Simulation summary

[r2SCAN+rVV10] BiAt in No. 12, Te_Bi center (5-fold site), 1 in 12: M_tot per cell = 0.983 μB, max. atomic spin moment m_s = 0.420 μB
[r²SCAN] Au5Al, slab model of the (10-10) surface, about 13 Å thick ({11-20} on the underlying hexagonal axes), with Ag for the outermost Au: density of electronic states g(E) within roughly 0.2 eV on either side of the Fermi level = 0.335 states/eV per atom
[r²SCAN] Ag3Cu in No. 123: enthalpy of formation = 0.07 eV atom⁻¹
[AM05] NaTlCdTe2 in No. 12, Bi_Cd center, 1 in 6 (remark: doubtful: it includes the strain energy of another functional's geometry): energy of substitution = 1.36 eV
[HISS] Cs2NiCl5 in No. 107, (100) face, 14.4 Å film: E_vac − E_CBM = 5.85 eV
[r²SCAN] Fe3N2 in No. 62, (001) face, 5.5 Å film: average nearest-neighbor distance ⟨d_NN⟩ = 1.961 Å, separation of the film's two opposite outermost atomic planes = 4.206 Å, shortest nearest-neighbor distance = 1.862 Å
[r²SCAN] Fr2TaOCl5 in No. 107, (100) face, 7.1 Å film: specific surface energy = 0.10 J m⁻²
[GGA-PBEsol] CuAgZnBr4 in No. 16: harmonic mean of the directional hole effective masses = 0.925 m₀, polycrystalline shear modulus in the Voigt-Reuss-Hill approximation = 6.94 GPa, Hill Young's modulus E_H = 18.82 GPa, Γ-point frequency of the computational cell's topmost phonon branch = 211.4 cm-1, energy of mixing ΔE_mix (reference states: Cu2ZnBr4 and Ag2ZnBr4, both in space group P-42m) = 3.106 meV atom⁻¹, ν_VRH = 0.356
[HSE06+D3] Mo2S3Se in No. 26, nanosheet, 3 layers (remark: doubtful): E_vac − E_CBM = 4.93 eV
[r²SCAN] Pt2NiIn4 in R-3m, (10-11) surface, 3.6 Å film: average nearest-neighbor distance ⟨d_NN⟩ = 2.642 Å, separation of the film's two opposite outermost atomic planes = 2.011 Å, shortest nearest-neighbor distance = 2.595 Å
[AM05] Ba2LaTaO6 in No. 148, Ir_Ta center, 1 in 4 (remark: doubtful: it includes the strain energy of another functional's geometry): energy of substitution = 8.11 eV
[GGA-PBEsol] NaLiRu2O4 in Fdd2: enthalpy of formation = -1.13 eV atom⁻¹